Computed values

- rhombohedral N32 Sc19 Ti13 (R32, No. 155): DFT-r2SCAN crystal density 4.77 g/cm³, signed distance to the hull of all other phases (positive above) 3 meV atom⁻¹, E_coh 6.62 eV/atom, Fermi-level density of states 0.25 per eV per atom
- monoclinic Bi3 Co1 Mg4 Na4 (C2/m, No. 12): DFT-r2SCAN crystal density 4.36 g/cm³, signed distance to the hull of all other phases (positive above) 215 meV atom⁻¹, E_coh 2.10 eV/atom, Fermi-level density of states 0.19 per eV per atom
- cubic Cd1 Cu4 Zr1 (F4̄3m, No. 216): DFT-r2SCAN crystal density 8.86 g/cm³, signed distance to the hull of all other phases (positive above) -31 meV atom⁻¹, E_coh 3.89 eV/atom, Fermi-level density of states 0.15 per eV per atom
- hexagonal B3 Ba1 O6 Rb1 (P6₃22, No. 182): DFT-r2SCAN crystal density 3.74 g/cm³, E_coh 6.19 eV/atom
- monoclinic Cl6 Cr1 Ni2 (C2/m, No. 12): r2SCAN+U+rVV10 crystal density 3.39 g/cm³, signed distance to the hull of all other phases (positive above) 31 meV atom⁻¹
- SnSb (Cmcm): r2SCAN+rVV10 crystal density 6.70 g/cm³, E_coh 3.07 eV/atom, Fermi-level density of states 0.387 per eV per atom [measured: SnSb (B1, Fm-3m): density 6.94 g/cm³]
- RaRhAl4 (P4/nbm): DFT-r2SCAN crystal density 4.92 g/cm³, signed distance to the hull of all other phases (positive above) 244 meV atom⁻¹, E_coh 3.85 eV/atom, Fermi-level density of states 0.45 per eV per atom
- zinc blende AlP: r2SCAN+rVV10 crystal density 2.35 g/cm³, signed distance to the hull of all other phases (positive above) -561 meV atom⁻¹, E_coh 4.37 eV/atom [measured: density 2.4 g/cm³ (cubic, 300 K), cohesive energy 198 kcal/mol]
- orthorhombic Be1 Re1 Ti2 (Pmma, No. 51): DFT-PBEsol crystal density 8.74 g/cm³, signed distance to the hull of all other phases (positive above) 31 meV atom⁻¹, Fermi-level density of states 0.74 per eV per atom
- LiGeSeS (P21): r2SCAN+D4 crystal density 3.43 g/cm³
- tetragonal Ba1 N1 S1 Sn1 Th1 Y1 (P4/nmm, No. 129): r2SCAN+rVV10 crystal density 6.37 g/cm³, signed distance to the hull of all other phases (positive above) 94 meV atom⁻¹, E_coh 5.70 eV/atom, Fermi-level density of states 0.22 per eV per atom
- monoclinic Cr1 Rb2 Se3 (C2/m, No. 12): r2SCAN+rVV10 crystal density 3.89 g/cm³, signed distance to the hull of all other phases (positive above) 60 meV atom⁻¹, E_coh 3.30 eV/atom
- monoclinic Mo36 N19 (C2/m, No. 12): DFT-r2SCAN crystal density 9.46 g/cm³, signed distance to the hull of all other phases (positive above) 5 meV atom⁻¹, E_coh 5.71 eV/atom, Fermi-level density of states 0.63 per eV per atom
- tetragonal Al4 C1 O4 (I4̄, No. 82): DFT-r2SCAN crystal density 2.91 g/cm³, signed distance to the hull of all other phases (positive above) 73 meV atom⁻¹, E_coh 6.14 eV/atom
- hexagonal C5 Ta1 W4 (P6₃/mmc, No. 194): DFT-r2SCAN crystal density 15.25 g/cm³, E_coh 7.97 eV/atom, Fermi-level density of states 0.208 per eV per atom
- zinc blende GaAs (F4̄3m, No. 216): DFT-r2SCAN crystal density 5.28 g/cm³, signed distance to the hull of all other phases (positive above) -454 meV atom⁻¹, E_coh 3.31 eV/atom [measured: density 5.3161 g/cm³ (298 K, given as specific gravity), cohesive energy 155.5 kcal/mol (atomization energy per formula unit)]